## Zr4NiPd11 in Amm2
r2SCAN results
shear modulus: 84 GPa
Young's modulus: 220 GPa